DFT results

r2SCAN predicts that Sc2HfTaC4 [P2/m] has an average atomic basin volume of scandium from Bader analysis of 9.1 Å3, an average atomic basin volume of hafnium from Bader analysis of 10.9 Å3, an average atomic basin volume of tantalum from Bader analysis of 11.1 Å3 and an average atomic basin volume of carbon from Bader analysis of 14.2 Å3.
r2SCAN predicts that calcium orthotellurate [R3, no. 146] has an average atomic basin volume of calcium from Bader analysis of 12.0 Å3, an average atomic basin volume of tellurium from Bader analysis of 8.5 Å3 and an average atomic basin volume of oxygen from Bader analysis of 14.9 Å3.
r2SCAN gives La2Cu5Zn [Cmcm, no. 63] an average atomic basin volume of lanthanum from Bader analysis of 22.2 Å3, an average atomic basin volume of copper from Bader analysis of 16.6 Å3 and an average atomic basin volume of zinc from Bader analysis of 21.4 Å3.
r2SCAN+rVV10 predicts that La6SiBi2Te3 [C2/m, no. 12] has an average atomic basin volume of lanthanum from Bader analysis of 24.8 Å3, an average atomic basin volume of silicon from Bader analysis of 38.9 Å3, an average atomic basin volume of bismuth from Bader analysis of 45.2 Å3 and an average atomic basin volume of tellurium from Bader analysis of 44.2 Å3.
r2SCAN predicts that PrPtSi [I41md, no. 109] has an average atomic basin volume of praseodymium from Bader analysis of 20.0 Å3, an average atomic basin volume of platinum from Bader analysis of 27.2 Å3 and an average atomic basin volume of silicon from Bader analysis of 17.8 Å3.
r2SCAN gives RbZn2AsH2 [Cmcm, no. 63] an average atomic basin volume of rubidium from Bader analysis of 30.7 Å3, an average atomic basin volume of zinc from Bader analysis of 14.8 Å3, an average atomic basin volume of arsenic from Bader analysis of 39.5 Å3 and an average atomic basin volume of hydrogen from Bader analysis of 12.2 Å3.
r2SCAN+U+rVV10 predicts that CdMnIn2Cl6 [R-3, no. 148] has an average atomic basin volume of cadmium from Bader analysis of 15.3 Å3, an average atomic basin volume of manganese from Bader analysis of 11.0 Å3, an average atomic basin volume of indium from Bader analysis of 30.1 Å3 and an average atomic basin volume of chlorine from Bader analysis of 28.4 Å3.
r2SCAN gives ScHfAg4 [P4/mmm, no. 123] an average atomic basin volume of scandium from Bader analysis of 11.3 Å3, an average atomic basin volume of hafnium from Bader analysis of 15.2 Å3 and an average atomic basin volume of silver from Bader analysis of 21.1 Å3.
r2SCAN gives Ca2ScHfAs4 [P2/m, no. 10] an average atomic basin volume of calcium from Bader analysis of 13.8 Å3, an average atomic basin volume of scandium from Bader analysis of 11.2 Å3, an average atomic basin volume of hafnium from Bader analysis of 14.3 Å3 and an average atomic basin volume of arsenic from Bader analysis of 32.8 Å3.
r2SCAN gives L12 Mg3In [Pm-3m, no. 221] an average atomic basin volume of magnesium from Bader analysis of 11.0 Å3 and an average atomic basin volume of indium from Bader analysis of 56.0 Å3.
r2SCAN+rVV10 predicts that CaMgBi2 [P4/nmm] has an average atomic basin volume of calcium from Bader analysis of 16.0 Å3, an average atomic basin volume of magnesium from Bader analysis of 7.9 Å3 and an average atomic basin volume of bismuth from Bader analysis of 46.9 Å3.
r2SCAN predicts that BaCa2Mg [I4/mmm, no. 139] has an average atomic basin volume of barium from Bader analysis of 38.0 Å3, an average atomic basin volume of calcium from Bader analysis of 40.7 Å3 and an average atomic basin volume of magnesium from Bader analysis of 50.8 Å3.
r2SCAN gives MgNiIrSn [I-4m2, no. 119] an average atomic basin volume of magnesium from Bader analysis of 5.1 Å3, an average atomic basin volume of nickel from Bader analysis of 14.4 Å3, an average atomic basin volume of iridium from Bader analysis of 24.0 Å3 and an average atomic basin volume of tin from Bader analysis of 17.2 Å3.
r2SCAN gives CsPo2O6 [Fd-3m, no. 227] an average atomic basin volume of cesium from Bader analysis of 39.7 Å3, an average atomic basin volume of polonium from Bader analysis of 12.6 Å3 and an average atomic basin volume of oxygen from Bader analysis of 16.4 Å3.
r2SCAN predicts that Sc8Mg [Fmmm, no. 69] has an average atomic basin volume of scandium from Bader analysis of 23.2 Å3 and an average atomic basin volume of magnesium from Bader analysis of 29.1 Å3.
r2SCAN+rVV10 gives Sr2Pd2Sb3 [Cmcm, no. 63] an average atomic basin volume of strontium from Bader analysis of 19.2 Å3, an average atomic basin volume of palladium from Bader analysis of 21.1 Å3 and an average atomic basin volume of antimony from Bader analysis of 32.7 Å3.
r2SCAN gives Mn4FeNi15 [P4/mmm, no. 123] an average atomic basin volume of manganese from Bader analysis of 10.0 Å3, an average atomic basin volume of iron from Bader analysis of 10.1 Å3 and an average atomic basin volume of nickel from Bader analysis of 11.5 Å3.
r2SCAN+U+rVV10 predicts that Ge2VF8 [P-1, no. 2] has an average atomic basin volume of germanium from Bader analysis of 18.6 Å3, an average atomic basin volume of vanadium from Bader analysis of 6.6 Å3 and an average atomic basin volume of fluorine from Bader analysis of 14.4 Å3.
r2SCAN predicts that LuOsH5 [Cmcm, no. 63] has an average atomic basin volume of lutetium from Bader analysis of 13.2 Å3, an average atomic basin volume of osmium from Bader analysis of 17.1 Å3 and an average atomic basin volume of hydrogen from Bader analysis of 5.6 Å3.
r2SCAN gives Ru2NbIn [Fm-3m] an average atomic basin volume of ruthenium from Bader analysis of 18.0 Å3, an average atomic basin volume of niobium from Bader analysis of 13.1 Å3 and an average atomic basin volume of indium from Bader analysis of 14.7 Å3.
r2SCAN predicts that Ti4Al2CN [P-3m1, no. 164] has an average atomic basin volume of titanium from Bader analysis of 10.1 Å3, an average atomic basin volume of aluminum from Bader analysis of 21.6 Å3, an average atomic basin volume of carbon from Bader analysis of 12.6 Å3 and an average atomic basin volume of nitrogen from Bader analysis of 11.4 Å3.
r2SCAN+rVV10 predicts that Sr3La4Te8 [C2/m, no. 12] has an average atomic basin volume of strontium from Bader analysis of 20.0 Å3, an average atomic basin volume of lanthanum from Bader analysis of 24.6 Å3 and an average atomic basin volume of tellurium from Bader analysis of 49.3 Å3.
r2SCAN gives V3Cr3Mn2 [Pmmm] an average atomic basin volume of vanadium from Bader analysis of 11.4 Å3, an average atomic basin volume of chromium from Bader analysis of 13.3 Å3 and an average atomic basin volume of manganese from Bader analysis of 14.7 Å3.
r2SCAN+U predicts that Rb3CuHg2F9 [C2/m, no. 12] has an average atomic basin volume of rubidium from Bader analysis of 25.1 Å3, an average atomic basin volume of copper from Bader analysis of 8.8 Å3, an average atomic basin volume of mercury from Bader analysis of 17.4 Å3 and an average atomic basin volume of fluorine from Bader analysis of 14.9 Å3.
r2SCAN gives HfTiCSe [P-3m1, no. 164] an average atomic basin volume of hafnium from Bader analysis of 12.3 Å3, an average atomic basin volume of titanium from Bader analysis of 9.4 Å3, an average atomic basin volume of carbon from Bader analysis of 14.5 Å3 and an average atomic basin volume of selenium from Bader analysis of 22.5 Å3.
r2SCAN gives Sc2MnRu5Si2 [P4/mbm, no. 127] an average atomic basin volume of scandium from Bader analysis of 10.3 Å3, an average atomic basin volume of manganese from Bader analysis of 11.2 Å3, an average atomic basin volume of ruthenium from Bader analysis of 19.2 Å3 and an average atomic basin volume of silicon from Bader analysis of 10.1 Å3.
r2SCAN+U+rVV10 gives Fe5(TeO3)6Cl2 [P1, no. 1] an average atomic basin volume of iron from Bader analysis of 8.0 Å3, an average atomic basin volume of tellurium from Bader analysis of 16.9 Å3, an average atomic basin volume of chlorine from Bader analysis of 25.4 Å3 and an average atomic basin volume of oxygen from Bader analysis of 13.4 Å3.
r2SCAN predicts that Ti5B2Te [I4/mcm] has an average atomic basin volume of titanium from Bader analysis of 11.4 Å3, an average atomic basin volume of boron from Bader analysis of 14.3 Å3 and an average atomic basin volume of tellurium from Bader analysis of 29.5 Å3.
r2SCAN gives Ni4AuS8 [F-43m] an average atomic basin volume of nickel from Bader analysis of 9.3 Å3, an average atomic basin volume of gold from Bader analysis of 22.9 Å3 and an average atomic basin volume of sulfur from Bader analysis of 20.4 Å3.
r2SCAN+U predicts that CuCdPdO4 [Imma] has an average atomic basin volume of copper from Bader analysis of 9.8 Å3, an average atomic basin volume of cadmium from Bader analysis of 16.5 Å3, an average atomic basin volume of palladium from Bader analysis of 11.0 Å3 and an average atomic basin volume of oxygen from Bader analysis of 11.8 Å3.
r2SCAN+U predicts that Y3Ti3O8Se2 [P21/m] has an average atomic basin volume of yttrium from Bader analysis of 13.2 Å3, an average atomic basin volume of titanium from Bader analysis of 7.5 Å3, an average atomic basin volume of oxygen from Bader analysis of 13.1 Å3 and an average atomic basin volume of selenium from Bader analysis of 31.5 Å3.
r2SCAN predicts that MgZrZn10 [Pmmm, no. 47] has an average atomic basin volume of magnesium from Bader analysis of 7.5 Å3, an average atomic basin volume of zirconium from Bader analysis of 16.8 Å3 and an average atomic basin volume of zinc from Bader analysis of 16.3 Å3.